First-principles data

We ran the spin-polarised Bethe-Salpeter equation (on G0W0's levels from HSE06) on orthorhombic CrVO4 (space group Cmcm) and found that its energy of the lowest d-d exciton by the Bethe-Salpeter equation is 1.96 eV.

When In$_{2}$AgAsS$_{2}$ (space group I-4m2) is calculated with r²SCAN+rVV10, the formation energy is -0.46 eV per atom.

When the (111) Al$_{2}$GaTi surface (space group P4/mmm) is calculated with DFT-r2SCAN, the work function is 4.38 eV.

When MgCa$_{2}$Na$_{4}$Ge$_{2}$N$_{6}$ (space group C2/m) is calculated with DFT-r2SCAN, the volume is 13.4 Å³ per atom.

When Ru$_{7}$Lu$_{4}$Ge$_{6}$ (space group Im-3m) is calculated with DFT-r2SCAN, the ratio of the second-greatest to the greatest of the three principal plasma energies is 1, the share of sunlight that a flat surface absorbs is 46 %, the transmittance of daylight through a film 10 nm thick is 22 %, the plasmonic quality −ε1/ε2 at 300 nm is 0.00, the reflectance at 300 nm is 39 % and the contrast of the reflectance between polarisations at 300 nm is 0 points.

When BeCd$_{4}$Te$_{5}$ (space group I-4) is calculated with r²SCAN+rVV10, the formation energy is -0.50 eV per atom.

When In2GeTe (space group I-42d) is calculated with DFT-r2SCAN, the electron-phonon coupling λ with 0.1 holes per atom in r2SCAN is 0.51, the logarithmic mean energy of the phonons that couple with 0.1 holes per atom in r2SCAN is 7.4 meV, the superconducting temperature by anisotropic theory with 0.1 holes per atom in r2SCAN is 0.9 K and the superconducting temperature with 0.1 holes per atom in r2SCAN is 0.9 K.

We ran DFT-HSE06 on YRbTe$_{2}$ (space group P6$_{3}$/mmc) and found that its lattice thermal conductivity along a at 300 K by the Boltzmann equation in HSE06 is 2.61 W/(m K), its lattice thermal conductivity along b at 300 K by the Boltzmann equation in HSE06 is 2.61 W/(m K), its lattice thermal conductivity along c at 300 K by the Boltzmann equation in HSE06 is 1.27 W/(m K), its free path beyond which half of the heat is carried at 300 K by the Boltzmann equation in HSE06 is 13.4 nm, its mean lattice thermal conductivity with one isotope of each element at 300 K by the Boltzmann equation in HSE06 is 2.19 W/(m K) and its share of the heat-carrying phonons' scattering that is by four-phonon collisions at 300 K by the Boltzmann equation in HSE06 is 12.4 %.

We ran r²SCAN+rVV10 on Pd$_{5}$Te$_{2}$ (space group C2/m) and found that its formation energy is -0.28 eV per atom.

We ran DD-RSH-CAM with spin-orbit coupling on Be$_{2}$ZnTe$_{3}$ (space group Imm2) and found that its calculated band gap is 2.60 eV.

When ZrOsGe (space group P-62m) is calculated with DFT-r2SCAN, the magnetic moment is 0.00 μB per atom.

We ran DFT-r2SCAN on L21 AlMnPd$_{2}$ and found that its volume is 14.5 Å³ per atom.